a single Rh adatom at a close-packed step of W(110) / transition-state theory on RPBE with r2SCAN+rVV10's prefactor (remark: the same calculation in r2SCAN+rVV10 missed its lab check on barriers) / downhill hop rate across the step edge, per path, 25 °C 1.8e-06 s⁻¹ / downhill hop rate across the step edge, per path, 100 °C 0.0073 s⁻¹ / downhill hop rate across the step edge, per path, 250 °C 95 s⁻¹ / downhill hop rate across the step edge, per path, 400 °C 18000 s⁻¹
amorphous In-Zn mixed oxide with a molar In-to-Zn ratio of 1:1, H atom (of a hydroxyl; nearest O at 0.972 and 1.80 Å; its O has Zn at 2.11 Å (which has 5 O), In at 2.19 Å (6 O), In at 2.40 Å (6 O)) at interstitial H (charge -1; as a hydroxyl; nearest metals Zn at 2.2 Å, Zn at 2.4 Å, In at 2.6 Å, In at 2.6 Å and In at 2.7 Å) / r²SCAN (remark: such values missed their lab check, which had only other elements; a learned potential made the glass; metals trap two of the electrons, and in HSE06 such forms are almost never as stable as charge +1; includes a lasting rearrangement of the glass) / C_Q (e²qQ/h) of ²H 0.267 MHz / η (EFG) 0.03
SiH2I adsorbed on CoSi2(110) exposing both Co and Si atoms / r2SCAN+rVV10//rev-vdW-DF2 (remark: the same calculation in rev-vdW-DF2 missed its lab check) / E_f [SiH4(g)/HI(g)/H2(g) reference] -2.13 eV
Mo(110), with half a layer of O in threefold hollows (2×1), O atom (in CHO2; bonded to C, and to Mo of the surface; accepting an H bond from O) of reacted HCOOH (split into CHO2 (on Mo) and H (on O)), coverage 0.89 per nm² / r2SCAN on r2SCAN+rVV10 geometries (remark: other products may be lower) / ground-state q_Bader(O) -1.24 e / QTAIM charge of O in the presence of the core hole, including the hole's charge -0.76 e / Bader electron gain ΔN of the adsorbate in response to core ionization (overestimates the transferred charge) 0.61
C6F14⁺(g) → CF3CF2CFCF2CF2CF3⁺(g, rearranged) + F(g), parent molecule: perfluorohexane / ωB97M-V//ωB97X-D3(BJ) (remark: not checked against measurements) / dissociation energy (T = 0 K) 2.36 eV
amorphous InGaZnO4 (cooled at 3 K/ps), Ga atom (bonded to 4 O; 2.51 Å from the defect) at interstitial H (charge -1; as a hydroxyl; nearest metals Ga at 2.3 Å, Ga at 2.5 Å, In at 2.7 Å, In at 2.9 Å and Ga at 2.9 Å) / HSE06 on r2SCAN geometries (remark: such values missed their lab check; a learned potential made the glass; it may ionize in a larger cell; metals trap two of the electrons, and in HSE06 such forms are almost never as stable as charge +1; includes a lasting rearrangement of the glass) / NQCC C_Q for Ga-71 -17.4 MHz
HfO2 glass, reaction Hf-O + HBr → Hf-Br + H-O of one molecule with one Hf-O bond, for a single typical 2.21 Å bond, target Hf 6-fold coordinated by O, leaving O 4-fold by Hf at 92°, 97° and 121° to the bond / r2SCAN+rVV10 (remark: this method missed its lab check on reaction energies; a learned potential made the glass; other bonds change too; the search is unsure in glasses with a metal; the molecule falls apart with no barrier; includes a lasting rearrangement of the glass) / free energy change of the reaction at 25 °C with every gaseous species at 1 bar 2.13 eV / free energy change of the reaction at 400 °C with every gaseous species at 1 bar 2.75 eV / free energy change of the reaction at 900 °C with every gaseous species at 1 bar 3.56 eV
borosilicate glass with four B to 15 Si (modelled as Si30B8O72), one Ar atom, at one cell's bottleneck, in a ring of 7 Si, 1 B and 8 O atoms, centred 1.94 Å from the nearest atom of the undisturbed glass, closest contact Ar to O 2.65 Å / r2SCAN+rVV10 (remark: the glass is a bond-switching model) / hop length 5.2 Å / largest net host-atom displacement for the hop across the barrier 0.3 Å / single-jump Ea from the less stable side (coarser settings) 1.06 eV / single-hop migration barrier from the deeper site (coarser settings) 1.49 eV
polar orthorhombic (Pca21) HfO2 with Ba on 3.12% of the cation sites and compensating vacancies on 1.56% of the O sites, (001) growth plane, -1% biaxial strain, disorder represented by a single quasi-random Hf31BaO63 supercell / r²SCAN (remark: not checked against measurements) / cell parameter a 5.216 Å / b 4.983 Å / lattice parameter c 5.119 Å
fcc Ir(111) / 1 atomic plane of hcp Ru(0001) / fcc Ir(111) junction, listed from the bottom up, strained by up to 0.4%, close-packed rows parallel, the two leads twinned / GGA-PBEsol (remark: the same calculation in r2SCAN missed its lab check; an idealized interface) / Wad of the Ru/upper Ir interface 6.07 J/m²
α-cristobalite SiO2(101) with 4.9 Q3 silanols (single Si-OH) per nm², reaction O-MoCl4* + GeH4 → O-MoHCl3* + GeH3Cl (ligand swap with a co-reactant; following O-H* + MoCl5 → O-MoCl4* + HCl; the grafted Mo is bonded to one O of the surface), 1.63 nm² surface cell / r2SCAN+rVV10 / Mo-H internuclear distance across the new bond in the optimized product structure 1.66 Å
Si dangling orbital (•Si≡Ge2O) in the near-interface region of HfO2/SiO2 on (001)-oriented Si0.75Ge0.25 strained to the Si lattice, 0.4 Å into the Si0.75Ge0.25 from interface 4, the lower (001) face of Si0.75Ge0.25 against SiO2, total charge 0, reaction: Si-F + H2O → Si-OH + HF / r2SCAN+rVV10 (remark: one path at one site in one model; not checked against measurements) / initial-state energy relative to the isolated neutral passivated site and gas-phase H2O -1.73 eV / transition-state energy ETS referenced to the isolated neutral passivated dangling bond and H2O(g) 0.78 eV / energy of the final state with respect to the neutral passivated site alone and a free H2O molecule 0.36 eV
bare Ru(0001) against SiOCH (modelled by methylated amorphous SiO2 with 2.8 Si-CH3 and 1.4 OH per nm²), initial uptake of tricarbonyl(trimethylenemethane)ruthenium after the inhibitor trimethylamine (100 Pa; a layer with a one-molecule gap in each cell wherever it stays), precursor supplied at 10 Pa / transition-state theory on r2SCAN+rVV10 (no better than guessing on published processes) (remark: this method missed its lab check on sticking probabilities; first steps on ideal surfaces, not a film's selectivity; one patch of a glass that a learned potential made; the limits are for a further step that takes 1 s or no time; the slab may have a lower form; this approach missed its lab check on selectivity; uptake on Ru(0001) is rough; uptake on SiOCH may be too low) / lower bound on the orders of magnitude by which uptake is faster on Ru(0001) than on SiOCH at 250 °C 8.7 / lower bound on the orders of magnitude by which uptake is faster on Ru(0001) than on SiOCH at 350 °C 7.3 / upper estimate of log10 of the uptake rate on Ru(0001) relative to SiOCH at 250 °C 10.1 / upper estimate of log10 of the uptake rate on Ru(0001) relative to SiOCH at 350 °C 10.6
gaseous LiCl, name: lithium chloride / binary-encounter-Bethe (BEB) theory on Hartree-Fock orbitals with an ωB97M-V threshold (remark: not checked against measurements) / electron collisional ionisation rate coefficient in a Maxwellian plasma with kT_e = 2 eV 3.5e-16 m³/s / electron collisional ionisation rate coefficient in a Maxwellian plasma with kT_e = 3 eV 2.5e-15 m³/s / electron collisional ionisation rate coefficient in a Maxwellian plasma with kT_e = 5 eV 1.4e-14 m³/s / electron collisional ionisation rate coefficient in a Maxwellian plasma with kT_e = 10 eV 5.7e-14 m³/s
monoclinic HfO2(010) slab contacted on both sides by TiN(001), N atom (bonded to 5 Ti at 2.06 to 2.15 Å and 1 Y at 2.87 Å; bonded to the added Y; in the electrode's outer plane) at Y on Hf's site (2.8 Å into the monoclinic HfO2(010) from the electrode's outer plane) in a stack / r2SCAN ΔSCF (remark: atoms' shifts narrowly missed their lab check; one small model of the interface; the stack has a lower, rebuilt form) / N 1s BE shift vs. the same atom without the defect -0.01 eV
reaction IrH(CO)4(g) + 4 O3(g) → Ir(s) + 4 CO2(g) + 1/2 H2(g) + 4 O2(g) / rev-vdW-DF2 (remark: this method missed its lab check, putting depositions too far uphill) / reaction energy (electronic) -15.43 eV / reaction free energy at 200 °C with each gas at 1 bar -17.26 eV / reaction free energy at 300 °C with each gas at 1 bar -17.66 eV / reaction free energy at 400 °C with each gas at 1 bar -18.05 eV
the reaction Ni(tmeda)Cl2* + AlCl3* → Ni(tmeda)Cl* + AlCl4* on Al/Ni-terminated NiAl(110), tmeda: tetramethylethylenediamine / optB88-vdW//rev-vdW-DF2 (remark: this method puts whole depositions too far uphill) / reaction energy with each species adsorbed separately -0.59 eV
gas-phase dissociative electron attachment e⁻ + W(OMe)4 → W(OMe)3 + OCH3⁻ / ωB97M-V//ωB97X-D3(BJ) (remark: not checked against measurements) / thermochemical threshold Eth(0 K) 2.60 eV
one antimony atom replacing aluminum in the uppermost plane of the aluminum-terminated (001) face of theta-CuAl2 / rev-vdW-DF2 / height h of Sb above the top atoms of the bare surface 0.66 Å / distance of Sb from the ideal lattice position 0.73 Å / shortest Sb–Cu distance 2.71 Å / shortest Sb–Al distance 2.84 Å / Bader charge of the antimony atom -0.36 e / largest atomic displacement in the host lattice 0.24 Å
the gas-phase reaction Al(acac)I2 → AlI2 + acac, acac: acetylacetonate / r2SCAN+rVV10//PBE0-D3(BJ) (remark: not checked against measurements) / ΔH_rxn at 298 K 551.6 kJ mol⁻¹
gaseous AlH / ωB97M-V//PBE0-D3(BJ) / ground-state multiplicity 1
amorphous In-Ga mixed oxide with a molar In-to-Ga ratio of 2:1, O atom (bonded to 3 In and 1 Ga; 2.63 Å from the defect) at interstitial H (charge +1; as a hydroxyl; nearest metals Ga at 2.5 Å, Ga at 2.6 Å, Ga at 2.6 Å, In at 2.8 Å and In at 2.9 Å) / HSE06 on r2SCAN geometries (remark: such values missed their lab check; a learned potential made the glass) / ¹⁷O C_Q -1.75 MHz
amorphous In-Ga-Zn-O (In:Ga:Zn = 4:2:3), In atom (bonded to 6 O at 2.13 to 2.28 Å), defect-free, melt-quenched sample 1 / r²SCAN (remark: such values missed their lab check, which had only other elements; a learned potential made the glass) / ¹¹⁵In quadrupolar coupling constant C_Q -121 MHz / η (EFG) 0.82
fluorinated In2O3(111) surface of the bixbyite phase at a F coverage of 3.4 nm⁻², reaction InCl* + 2 F* → In vacancy + InF2Cl(g) at a top In atom (originally bonded to 3 O and 3 F), 1.78 nm² surface cell / r2SCAN+rVV10 (remark: not checked against measurements) / etch product desorption energy 6.39 eV
interstitial H in a stack of monoclinic HfO2(010) between Mo(110) electrodes with 5.6 more O per nm², 3.3 Å inside the electrode from interface 1, 9.4×10¹³ per cm² / r²SCAN (remark: one site in one model) / nearest-neighbor distance of the H atom, to Mo 1.84 Å / net atomic charge of H from Bader analysis -0.56 e
Ru(0001) (clean surface), reaction HfCp(NMe2)3 → Hf(C5H5)(NMe2)2* + NMe2* (HfCp(NMe2)3 = (cyclopentadienyl)tris(dimethylamido)hafnium) at a full inhibitor layer of ethanethiol (bound by EtSH → C2H5S* + ½ H2; 6.3 per nm²), less one molecule per cell,, 1.57 nm² supercell / rev-vdW-DF2//r2SCAN+rVV10 (remark: not checked against measurements; from a constrained structure, not a true saddle) / apparent barrier (transition state vs. separated reactants) 4.19 eV / activation barrier from the adsorbed state 4.78 eV / ETS(inhibited) − ETS(uninhibited), each at its best site 5.97 eV
beta-Ga2O3, C replacing Ga (CGa), tetrahedral Ga site, charge +1, C relaxed off the site, no free-carrier scattering, 1e20 defects/cm³, axes b < c < a / PBEsol (partly with r2SCAN force constants) + T-matrix and Boltzmann transport (remark: the same calculation in r2SCAN missed its lab check on dopants that give free carriers; the defect's scattering is probably a little low) / lattice contribution to the thermal conductivity parallel to a at 300 K 10.6 W/m·K / κph (∥ b, T = 300 K) 17.0 W/m·K / lattice contribution to the thermal conductivity normal to both the a and b axes at 300 K 13.9 W/m·K
gas-phase dissociative electron attachment e⁻ + Hmmp → CH3OCH2C(CH3)2 + OH⁻, parent molecule: 1-methoxy-2-methyl-2-propanol / B2GP-PLYP-D3(BJ)//ωB97X-D3(BJ) (remark: not checked against measurements) / thermochemical threshold Eth(0 K) 2.30 eV
hydrogenated amorphous SiC with 42 atomic percent hydrogen (simulated as Si40C44H60), reaction Si-C + H2 → Si-H + H-C of one molecule with one Si-C bond, lowest located in a site search for this bond type / rev-vdW-DF2 on r2SCAN+rVV10 geometries (remark: barely checked against measurements; the glass is a bond-switching model; probably about 0.2 eV too low, to judge by coupled cluster on molecules) / energy of the transition state with respect to the separated reactants (free molecule and glass) 2.00 eV
H-terminated Si(110), reaction AsH3(g) + H* → AsH2* + H2(g) (exchange with a surface group; the two bonds swap partners) at a surface Si atom, 1.25 nm² surface cell / ωB97M-V//r2SCAN+rVV10 with a CCSD(T) cluster correction (remark: not checked against measurements) / pre-reaction adsorption energy, negative when bound -0.18 eV / E(separated products) − E(separated reactants) -0.35 eV / reaction energy from separated reactants to adsorbed products, before desorption -0.41 eV / desorption energy E_des (gaseous product) 0.06 eV
gas-phase reaction WF4Cl2 → WF4Cl + Cl / a collision-limit estimate on ωB97M(2)//PBE0-D3(BJ) (remark: not checked against measurements) / maximum possible log10 k∞ at 200 °C, k∞ in s⁻¹ -13.4 / maximum possible log10 k∞ at 300 °C, k∞ in s⁻¹ -7.9 / maximum possible log10 k∞ at 400 °C, k∞ in s⁻¹ -4.1
pseudomorphic Ti on clean TiN(100) / r2SCAN+rVV10 / misfit strain εm, fcc (100) reference at equal volume per atom (tensile positive) 3.1 %